First-principles data

Pt2ZnGa4 (space group R-3m, No. 166) | r2SCAN | plasma frequency: 6.32 eV | rms Fermi velocity: 7.90 ×10⁵ m/s | resistivity times mean free path: 10.8 ×10⁻¹⁶ Ω m² | lowest plasma frequency: 4.12 eV | highest plasma frequency: 7.17 eV | resistivity times mean free path along best axis: 8.69 ×10⁻¹⁶ Ω m²
BaLaGaO4 (space group P212121, No. 19) | r2SCAN | r2SCAN gap without the coupling: 4.73 eV
La3Ag4In2 (space group C2/m, No. 12) | r2SCAN | electrons per atom (filled shells, In 5s): 1.3 | band centre from the Fermi level (filled shells, In 5s): -5.62 eV | electrons per atom (filled shells, In 5p): 2.4 | band centre from the Fermi level (filled shells, In 5p): -1.74 eV
ZnGa3Sn (space group P21/m, No. 11) | r2SCAN | width of hyperbolic range: 0.00 eV | mean interband ε2 from 800 to 2500 nm: 91
InSn4As5 (space group R3m, No. 160) | r2SCAN+rVV10 | energy of formation: -0.04 eV per atom
BiAuO3 (space group Pnma) | r2SCAN+rVV10 | electron mass within layers: 1.0 m_e | electron density of states mass: 2.7 m_e | effective density of conduction states at 300 K: 1.1e+20 per cm³ | distance to the next conduction band: 0.00 eV | hole mass: 3.3 m_e | hole mass within layers: 2.9 m_e
FeZnGe (space group Pmmm, No. 47) | r2SCAN | largest spin moment within a sphere: 2.31 μB
Sr2Cu3GaAl4 (space group P-4m2, No. 115) | r2SCAN | electrons per atom (filled shells, Al 3p): 2.5 | band centre from the Fermi level (filled shells, Al 3p): -2.46 eV